Simulation summary

With PBEsol+SOC, we obtain for PrSeCl in P4/nmm a magnetic moment of 0.65 Bohr magnetons per atom.
With DFT (PBEsol), we obtain for AgZnTe<sub>2</sub> in Aem2, no. 39 a V/N of 28.8 Å^3/atom.
With PET-OMAD-S (machine-learned potential), we obtain for ordered In<sub>0.75</sub>Ga<sub>0.25</sub>Te<sub>0.75</sub>Se<sub>0.25</sub> in Cm, no. 8 (uniaxial strain ∥ [010]: +0.75%) a V/N of 26.9 Å^3/atom.
With v2-sregTM, we obtain for Rb2UBr6 in No. 225 (+4.5% biaxial (001) strain at constant perpendicular cell length) a maximum spin magnetic moment on a single atom of 2.110 Bohr magnetons.
With DFT (PBEsol), we obtain for Lu<sub>2</sub>NO in R-3m, no. 166 (cell parameters taken from Sc<sub>2</sub>NO) a D(E) averaged from about 0.2 eV below to about 0.2 eV above E<sub>F</sub> of 0.192 states/eV per atom and an average electron speed at the Fermi level of 9.671 10⁵ m/s.
With r2SCAN meta-GGA, we obtain for C6H14AuN4O12 in P-1 a D(E) averaged from about 0.4 eV below to about 0.4 eV above E<sub>F</sub> of 0.076 states/eV per atom.
Calculations on ordered BeSn<sub>0.5</sub>Ge<sub>0.5</sub>P<sub>0.5</sub>As<sub>1.5</sub> in P1, no. 1 with N12 (remark: doubtful) yield an effective mass of electrons of 0.22 m_0.
Calculations on V<sub>4</sub>ZrS<sub>10</sub> in P-3m1, no. 164 ((0001)-plane biaxial strain: -1%) with PBEsol+DMFT yield a maximum PM-phase persistent d-shell moment of 0.581 Bohr magnetons, a max. instantaneous d moment of 1.860 Bohr magnetons and a mass enhancement m*/m of 1.520.
With r2SCAN meta-GGA, we obtain for NiGe<sub>4</sub> in P3<sub>1</sub>21, no. 152 ((0001)-plane biaxial strain: -1%) a lattice parameter a of 6.038 Å, a lattice constant c of 7.817 Å, a mass per unit volume of 7.047 g/cm^3, a mean nearest-neighbour distance of 2.460 Å, a shortest Ge–neighbor distance in the first coordination shell of 2.433 Å and a longest Ge bond length in the first coordination shell of 3.037 Å.
Calculations on SrFeBi2O6 in R3 (+3% uniaxial strain along [0001], other dimensions held) with HSE06 hybrid DFT yield a magnetic moment of 0.40 Bohr magnetons per atom.
Calculations on LaScAl<sub>2</sub>O<sub>6</sub> in P4/mmm, no. 123 with r2SCAN+rVV10 yield a calculated lowest direct bandgap of 2.940 eV.
With optB88-vdW, we obtain for TaW3Se8 in Pmm2 (-1.6% biaxial strain in the (010) plane) (remark: doubtful: the average over energy may be far from the value at the Fermi level itself, and can even change the other way) a D(E) averaged from about 0.4 eV below to about 0.4 eV above E<sub>F</sub> of 0.290 states/eV per atom.
Calculations on Ir<sub>4</sub>Rh<sub>4</sub>Zn<sub>4</sub>MgAl<sub>3</sub> in P-42m, no. 111 with PET-OMAD-S (machine-learned potential) yield a bulk modulus B<sub>0</sub> of 197 GPa.
Calculations on RuCo3Ni3 in R3m with r2SCAN meta-GGA yield a magnetic moment of 1.21 Bohr magnetons per atom.
Calculations on MgSc2Ru in P4/mmm with r2SCAN meta-GGA yield a bulk modulus B<sub>0</sub> of 72 GPa.
With DFT (PBEsol), we obtain for Mg<sub>2</sub>ScCrO<sub>6</sub> in C2/m, no. 12 an E<sub>form</sub> of -2.54 eV atom⁻¹.
With PBEsol+SOC, we obtain for Ce<sub>2</sub>Pt<sub>4</sub>ZnAl<sub>3</sub> in P-4m2, no. 115 a D(E) averaged from about 0.2 eV below to about 0.2 eV above E<sub>F</sub> of 1.504 states/eV per atom, a maximum spin magnetic moment on a single atom of 0.474 Bohr magnetons and a maximum absolute m<sub>orb</sub> over all atomic sites of 0.374 Bohr magnetons.
With r2SCAN meta-GGA, we obtain for Nb<sub>3</sub>Mn<sub>5</sub>Co<sub>3</sub>Zn in P3m1, no. 156 (remark: doubtful) a bulk modulus B<sub>0</sub> of 119 GPa.
Calculations on La2Mo2C3 in C2/m with PET-MAD-S 1.6 (machine-learned potential) yield a frequency of the lowest Γ-point optical mode (negative values denote imaginary frequencies) of 87.79 cm^-1.
Calculations on ordered MgCd<sub>0.25</sub>Hg<sub>0.75</sub>LaIn in P-43m, no. 215 with HSE06 hybrid DFT (remark: doubtful: differences from other cells or methods may come from unequal k-meshes, smearings or other settings) yield a G<sub>VRH</sub> of 14.39 GPa, a Hill-averaged Young's modulus of 39.40 GPa, a C<sub>11</sub> of 65.61 GPa, a C<sub>12</sub> of 42.58 GPa and a C<sub>44</sub> of 16.69 GPa.
Calculations on TiFePd2 in I4/mmm with DFT (PBEsol) yield a V/N of 13.9 Å^3/atom.
Calculations on Cs2RbTaS2Se2 in Cmm2 with HSE06 hybrid DFT yield an energy difference ΔE with respect to the Fmm2 ordered configuration of -7.928 meV per atom.
Calculations on ZnIn<sub>3</sub>AsTe<sub>4</sub> in P1, no. 1 (P1 atomic arrangement with 44% mixed pairs) with Hartree-Fock (remark: doubtful: it includes the strain energy of another functional's geometry) yield an E − E(P1 order, 50% unlike pairs) of 4.733 meV per atom.
With HSE06+D3, we obtain for ScBr<sub>2</sub>I in C2/m, no. 12 ((001)-plane biaxial strain: -1.2%) a calculated lowest direct bandgap of 3.805 eV, a directionally averaged hole effective mass (harmonic mean) of 0.772 m_0, an E(ε) − E(0) of 1.542 meV per atom and an average in-plane normal stress (+ tensile, − compressive) of -0.555 GPa.
With r2SCAN meta-GGA, we obtain for CoNiB<sub>2</sub> in Pmc2<sub>1</sub>, no. 26 (remark: doubtful: it includes the strain energy of another functional's geometry) an E<sub>form</sub> of -0.26 eV atom⁻¹.
Calculations on ordered Fe<sub>2</sub>CoSi<sub>0.5</sub>Ge<sub>0.5</sub> in P-4m2, no. 115 with DFT (PBEsol) yield a magnetic moment of 1.23 Bohr magnetons per atom.
With r2SCAN+D3(BJ), we obtain for C<sub>3</sub>H<sub>6</sub>N<sub>8</sub> in P-1, no. 2 (at 1 gigapascals) a longest C bond length in the first coordination shell of 1.386 Å and a volumetric strain of -4.120 %.
Calculations on Sr<sub>3</sub>WO<sub>6</sub> in Fm-3m, no. 225 with mBJ yield an effective mass of electrons of 1.05 m_0.
With AM05, we obtain for CaLiAs in P-6m2 (remark: doubtful: the gap is so narrow that the bands may be inverted) a directionally averaged hole effective mass (harmonic mean) of 0.722 m_0.
With DFT (PBEsol), we obtain for Ce3Ni2B2N3 in I4/mmm (+1% biaxial strain in the (001) plane, other dimensions held) a D(E) averaged from about 0.2 eV below to about 0.2 eV above E<sub>F</sub> of 1.141 states/eV per atom, an E(ε) − E(0) of 3.490 meV per atom and an average in-plane normal stress (+ tensile, − compressive) of 4.119 GPa.
With r2SCAN meta-GGA, we obtain for B<sub>3</sub>AlP<sub>3</sub>As in Pmm2, no. 25 a V/N of 14.1 Å^3/atom.
With HSE12s, we obtain for GaCu<sub>2</sub>Ag in P4/mmm, no. 123 (cell parameters taken from AuCu<sub>2</sub>Ag) a bulk modulus B<sub>0</sub> of 78 GPa.